barium hafnium oxide Ba3Hf2O7 (I4/mmm, tetragonal) by DFT (r2SCAN) => electron-polaron mass m_pol 1.6 m_e
Ge(TeO3)2 (P21/c, monoclinic) by DFT (r2SCAN) => electron-polaron mass m_pol 4.6 m_e, hole Fröhlich parameter αh 4.15, hole-polaron binding energy Eb 269 meV
Ga2SiSe (I-42d, tetragonal) by DFT (r2SCAN) => electron-polaron mass m_pol 0.26 m_e, polaron-renormalized hole effective mass 0.45 m_e
lead zirconium sulfide PbZrS3 (Pnma, orthorhombic) by DFT (r2SCAN) => electron-polaron mass m_pol 1.8 m_e, polaron-renormalized hole effective mass 1.5 m_e
AgPtF5 (C2/c) by DFT (r2SCAN) => electron-polaron mass m_pol 9.8 m_e